DFT results

Crystal & Space group & Method & Stiffness matrix element C13 [GPa] & Stiffness matrix element C33 [GPa] & Stiffness matrix element C44 [GPa] & ν_VRH & Polycrystalline longitudinal sound velocity [km s⁻¹] & Transverse sound velocity vt of the polycrystalline aggregate [km s⁻¹] \\
\hline
potassium lithium cadmium oxide KLiCdO2 & P3m1, No. 156 & DFT (PBEsol) & 44.31 & 118.7 & 35.25 & 0.280 & 4.955 & 2.741 \\